Calculated properties

PBEsol predicts that Sn$_7$GeS$_2$Se$_4$Te$_2$ [I4mm] has a mean atomic volume of 27 Å³/atom.
SCAN+rVV10 gives VB (vanadium monoboride) [Pnma] (remark: doubtful: the cell isn't fully relaxed) an electronic DOS in a window of about ±0.4 eV centered on the Fermi energy of 0.274 states/eV per atom.
PBEsol gives ZrPdCuIn [F-43m] a mean atomic volume of 17 Å³/atom.
HISS gives Ga$_4$In$_2$P$_3$Sb$_3$ [P3m1] a theoretical HOMO-LUMO gap of 0.000 eV.
r²SCAN predicts that tellurium-site bismuth (BiTe) (next to 4 Hg) in ZnHg$_3$SeTe$_3$ [R3m] (substituted fraction x = 1/12) (remark: doubtful: the moment doesn't fit the electron count, so bands are partly filled on this k-mesh) has a net μ$_{spin}$ per cell of 0.630 μ_B and a maximum atom-resolved spin moment of 0.143 μ_B.
MS-B86bl predicts that scheelite-type UGeO$_4$ has a magnetic moment of 0.3 μB per atom.
r²SCAN predicts that the (110) surface of SnGe3 [I-42d] (6.3 Å film, hydrogen-capped) has an ionization potential (IP) of 4.7 eV.
HSE06 gives the (110) surface of YScRuAg [P4mm] (9.3 Å film) (remark: doubtful) an electronic DOS in a window of about ±0.2 eV centered on the Fermi energy of 0.578 states/eV per atom.
PET-OMat-S (machine-learned potential) gives HfTa$_4$C$_5$ (tetratantalum hafnium pentacarbide) [I4/mmm] a bulk modulus K of 295 GPa.
PET-OMat-S (machine-learned potential) gives the Sn$_3$IrLa$_3$Ge$_2$(10$\bar{1}$0) surface [P$\bar{6}$2m] (t$_{film}$ = 13.2 Å) (remark: doubtful: the cells may differ in a second way, such as a distortion that only some of them made, so their differences needn't come from the stated change) a surface energy σ of 0.5 J/m².
PBEsol predicts that the Ir$_3$La$_8$(0001) surface [R$\bar{3}$] (t$_{film}$ = 8.1 Å) has a workfunction of 2.4 eV.
PBEsol gives a (001) film of MgV5Ru6 (about 13 Å thick ({110} on the underlying cubic axes), with Os for the outermost Ru) a mean nearest-neighbour distance of 2.522 angstrom, a height difference Δz between the highest and lowest atoms of 10.79 angstrom and a shortest interatomic distance between a substituted site and the remainder of the film of 2.419 angstrom.
r²SCAN predicts that LiLuS2 [R-3m] has an elastic modulus C$_{44}$ of 24.04 GPa, a Hill-averaged Poisson ratio of 0.233, a longitudinal wave speed c$_L$ in a polycrystal of 4.385 km/s, a polycrystalline shear wave velocity of 2.588 km/s and a Debye temperature (elastic) of 317.8 K.
HSE06 gives the GaMg$_3$(11$\bar{2}$0) surface [P$\bar{6}$m2] (t$_{film}$ = 7.9 Å) (remark: doubtful) an electronic DOS in a window of about ±0.2 eV centered on the Fermi energy of 0.304 states/eV per atom.
LDA predicts that Mo$_4$Ti$_4$C$_3$N$_5$ [P3m1] has an electronic DOS in a window of about ±0.4 eV centered on the Fermi energy of 0.514 states/eV per atom.
r²SCAN gives francium-site barium (BaFr) in Fr$_2$HCl [R$\bar{3}$m] (substituted fraction x = 1/14) a cell length a of 4.770 angstrom, a c of 24.34 angstrom, a ⟨d⟩ from the doped site to its 6 NNs of 2.932 angstrom and a ΔV$_{atom}$/V$_{atom}$ of -0.923 %.